Calculated properties

compound  space group  system  method  result
GaIn₄P₃Sb₂  R3m, rhombohedral  -3% equibiaxial strain in (11-20)  SevenNet-0 (machine-learned potential)  cell volume per atom 28.3 Å³/atom
AlGaInP₃  Cm, monoclinic  -  r2SCAN meta-GGA  shortest bond length from P to its first coordination sphere 2.360 Å; maximum distance from P to its first-shell neighbors 2.556 Å
Mn2SSe  P-6m2  +1% uniaxial strain along [1-100]  GGA-PBEsol  lattice parameter along the a axis 3.540 Å; c-axis length 5.937 Å; crystallographic density D_x 5.722 g/cc; average nearest-neighbor distance 2.491 Å; shortest bond length from Se to its first coordination sphere 2.576 Å; maximum distance from Se to its first-shell neighbors 2.584 Å
C₄Nb₃V₃  P4mm, tetragonal  external pressure of 2.5 GPa  GGA-PBEsol  net spin moment 0.11 Bohr magnetons per atom